Simulation summary

Within PBEsol ΔSCF on r2SCAN+rVV10 geometries, a surface Mo atom (bonded to 10 Mo, and to 2 C of the adsorbate; 0.1 Å above the adsorbate-free surface's top heavy atom; one of 2 alike) beside intact adsorbed HfCp2Me2 on adsorbate-free Mo (110) facet (adsorbed at a surface density of 0.89 × 10¹⁴ per cm²) (remark: its lab check passed, but had no case like this; partly dissociated, with a bond stretched by over 18%; at best metastable, as a reacted form is lower) is found to have an E_B(Mo 3d5/2) (E_F = 0, calibrated to one experimental line) of 227.86 eV and a XPS chemical shift of Mo 3d5/2 from the substrate component of -0.04 eV.